Simulation summary

| Compound | System | Functional | Remark | ¹⁷O quadrupolar coupling constant C_Q [MHz] |
|---|---|---|---|---|
| a-InGaZnO$_4$ | O atom (bonded to 2 In, 1 Ga and 1 Zn; 2.67 Å from the defect) at interstitial H (charge -1; as H on metal; nearest metals Zn at 1.6 Å, In at 1.9 Å, Zn at 2.6 Å, Ga at 3.0 Å and In at 3.3 Å) | LAK on r2SCAN geometries | such values missed their lab check; a learned potential made the glass; usually not the lowest form at this charge | -2.36 |